Mg4PtAu3Ga2 (space group C2) / rev-vdW-DF2 (remark: doubtful: it includes the strain energy of another functional's geometry) / energy of mixing from Mg2Pt2Ga and Mg2Au2Ga in the Immm structure: 2.795 meV/atom
Mg2PtAuGa (space group C2/c) / DFT-HSE06 (remark: doubtful) / energy of mixing from Mg2Pt2Ga and Mg2Au2Ga in the Immm structure: -8.491 meV/atom